According to r2SCAN, Sr2Cu4GaSi3 (P-4m2) has a Fermi-level density of states of 0.39 per eV per atom.
At the r2SCAN level, Zr3Cu2Si4 (C2/m) shows a Fermi-level density of states of 0.21 per eV per atom.
According to r2SCAN, PtAuZn (Amm2) has a Fermi-level density of states of 0.18 per eV per atom.
At the r2SCAN level, Zr2Pd9Bi (P4/mmm) shows a Fermi-level density of states of 0.32 per eV per atom.
At the r2SCAN level, Hf2V4Ge3C3 (C2/c) shows a Fermi-level density of states of 0.59 per eV per atom.
According to r2SCAN, MgGa6Sn2 (C2/m) has a Fermi-level density of states of 0.36 per eV per atom.
At the r2SCAN level, Pd8ZnIn2 (C2/m) shows a Fermi-level density of states of 0.35 per eV per atom.
At the r2SCAN level, La5Pd2Ge2 (Cmce) shows a Fermi-level density of states of 0.87 per eV per atom.
According to r2SCAN+rVV10, Y5GaTe4 (I4/m) has a Fermi-level density of states of 0.36 per eV per atom.
According to r2SCAN, Sc4FePd3 (P4/mmm) has a Fermi-level density of states of 0.70 per eV per atom.
According to r2SCAN, Sc3Ru3BP2 (P-62m) has a Fermi-level density of states of 0.19 per eV per atom.
At the r2SCAN level, LaPt3P (P4mm) shows a Fermi-level density of states of 0.54 per eV per atom.
According to r2SCAN, Zr3RhIr2 (Immm) has a Fermi-level density of states of 0.46 per eV per atom.
At the r2SCAN level, Y2Zn3Ga (Pmm2) shows a Fermi-level density of states of 0.57 per eV per atom.
According to r2SCAN, NdRu2Si2 (I4/mmm) has a Fermi-level density of states of 0.41 per eV per atom.
At the r2SCAN level, Ag5SnSe6 (C2/m) shows a Fermi-level density of states of 0.44 per eV per atom.
According to r2SCAN, Hf2CuAl3 (P63/mmc) has a Fermi-level density of states of 0.53 per eV per atom.
According to r2SCAN, MgCo2Ga2 (P4/mbm) has a Fermi-level density of states of 0.31 per eV per atom.
According to r2SCAN, Nb4SnSiC2 (P-6m2) has a Fermi-level density of states of 0.51 per eV per atom.
According to r2SCAN, Sc2Pt3Si5 (Ibam) has a Fermi-level density of states of 0.26 per eV per atom.
According to r2SCAN, Mg2Ir6B (Fm-3m) has a Fermi-level density of states of 0.71 per eV per atom.
At the r2SCAN level, HfNb3Zn8 (P3m1) shows a Fermi-level density of states of 0.49 per eV per atom.
At the r2SCAN level, Sc4Rh2AuIn (R-3m) shows a Fermi-level density of states of 0.67 per eV per atom.
At the r2SCAN level, TiNi4Pt (F-43m) shows a Fermi-level density of states of 0.71 per eV per atom.